Computed values

Crystal, Space group, Case, Method, Remark, Result
monoclinic C4MoTa2V, C2/m, +2% biaxial (001) strain at constant perpendicular cell length, DFT (PBEsol), -, "density of states within about 0.2 eV of the Fermi level 0.414 states/eV per atom; energy relative to the unstrained cell 18.64 meV/atom; mean in-plane stress, positive in tension 14.73 GPa"
cubic AgCdMg2, Fm-3m, at 8 gigapascals, WC, without LO-TO splitting, highest zone-center phonon frequency 283 cm-1
Pt4SSe4Te3, Pm, -, r²SCAN+D3(BJ), -, lattice constant a 6.627 Å; lattice constant b 3.843 Å; lattice constant c 10.32 Å; density 9.544 g/cm³; mean distance to the nearest neighbour 2.541 Å; β of the conventional cell 90.20 °
trigonal GeMgN2, P3m1, "(0001) biaxial strain, ε = +1%", PET-MAD-S 1.6 (machine-learned potential), -, volume 12 Å³/atom